## VGeSi (I4mm), on the lattice of WGeSi
PBEsol results
density of states within about 0.2 eV of the Fermi level: 0.447 states/eV per atom
mean Fermi velocity: 4.752 10⁵ m/s

## Zn2LiNaAg2Se4 (C222), on the lattice of K2NaLiZn2Se4
vdW-DF2 results
density of states within about 0.2 eV of the Fermi level: 0.152 states/eV per atom

## Ga5IrSc (P4/mmm)
HISS results
density of states within about 0.2 eV of the Fermi level: 0.226 states/eV per atom

## AgVO3 (silver metavanadate) (R-3c)
vdW-DF3-opt1 results
density of states within about 0.2 eV of the Fermi level: 0.440 states/eV per atom

## ScCaBa2Sb2 (P-4m2)
r2SCAN+SOC results
density of states within about 0.2 eV of the Fermi level: 1.283 states/eV per atom

## TlInSe2 (R3m)
TASK results
density of states within about 0.2 eV of the Fermi level: 0.097 states/eV per atom

## Sn2Ge4SiC (Fmm2), +2.4% uniaxial strain along [001]
vdW-DF2 results
density of states within about 0.2 eV of the Fermi level: 0.123 states/eV per atom
energy relative to the unstrained cell: 2.886 meV/atom
uniaxial stress, positive in tension: 1.602 GPa

## AlMgBa (I4/mmm), +1% uniaxial strain along [110]
r2SCAN+SOC results
density of states within about 0.2 eV of the Fermi level: 0.644 states/eV per atom
energy relative to the unstrained cell: 0.507 meV/atom
uniaxial stress, positive in tension: 0.467 GPa